Simulation summary

| Crystal | Space group | System | Theory | Calculated band gap [eV] |
|---|---|---|---|---|
| Al$_{2}$AsIn$_{2}$Sb$_{3}$ | R3m | - | optB86b-vdW | 0.00 |
| BaSe2S | P-421m | -3% uniaxial strain along [100], other dimensions held | HSE | 1.84 |